Task: estimate the HSE06 ΔSCF on r2SCAN+rVV10 geometries result for a surface Si atom (bonded to 3 N, and to C of the adsorbate; 0.3 Å below the adsorbate-free surface's top heavy atom) beside intact adsorbed acetylacetone (enol) on bare β-Si3N4(0001) (coverage 0.67 per nm²) (remark: its lab check passed, but had no case like this; the surface is metastable, as it has a lower form; at best metastable, as a reacted form is lower).
Answer: Si 2p3/2 core-level binding energy (CLBE, from the surface's pre-adsorption vacuum level, aligned to one measured peak) 106.79 eV and XPS chemical shift of Si 2p3/2 from the substrate component -0.02 eV

Q: What does PBEsol ΔSCF on r2SCAN+rVV10 geometries give for a surface Si atom (bonded to Si and 2 Ge, and to Mo of the adsorbate; 0.1 Å below the adsorbate-free surface's top heavy atom) beside the adsorbed product of the step Si-H* + MoO2Cl2 → Si-MoO2Cl* + HCl on Si0.5Ge0.5(100)-2×1 with 1 ML of H (one on every dimer atom) (adsorbate coverage of 0.82 per nm²) (remark: its lab check passed, but had no case like this; one random arrangement of the alloy; the product may have lower forms)?
A: The Si 2p3/2 core-level binding energy (CLBE, from the surface's pre-adsorption vacuum level, aligned to one measured peak) is 104.05 eV and the XPS chemical shift of Si 2p3/2 from the substrate component is -0.03 eV.

Task: estimate the r2SCAN ΔSCF on r2SCAN+rVV10 geometries result for a surface Si atom (bonded to 3 Co and Si, and to O of the adsorbate; level with the adsorbate-free surface's top heavy atom) beside intact adsorbed CO2 on bare CoSi2(111), ending in a Si-Co-Si trilayer (coverage 0.91 per nm²) (remark: its lab check passed, but had no case like this).
Answer: Si 2p3/2 BE (vs. EF, one-point calibration to experiment) 99.75 eV, XPS chemical shift of Si 2p3/2 from the substrate component 0.36 eV, Si 2p3/2 CLS in the initial-state approximation, relative to the substrate peak 0.38 eV and final-state component of the Si 2p3/2 CLS (referenced to the substrate line) -0.02 eV

Q: What does PBEsol ΔSCF on r2SCAN+rVV10 geometries give for a Si atom (in C3H9Si; bonded to 3 C, and to O of the surface) of the adsorbed product of the step O-H* + SiMe3(NMe2) → O-SiMe3* + HNMe2 on a-HfO2 with OH coverage of 6.7 nm⁻² (adsorbate coverage of 0.84 per nm²) (remark: its lab check passed, but had no case like this; one small patch, and a learned potential made the glass; the product may have lower forms)?
A: The Si 2p3/2 core-level binding energy (CLBE, from the surface's pre-adsorption vacuum level, aligned to one measured peak) is 105.09 eV.